GFN1-xTB (tight binding) predicts that Ge3Si (P3m1) has a calculated band gap of 0.17 eV. PBEsol gives tetragonal SrLaGaO4 (#107) (biaxially strained by +1.5% in the (110) plane) (remark: doubtful) a hole mass (harmonic mean over directions) of 1.052 m_e.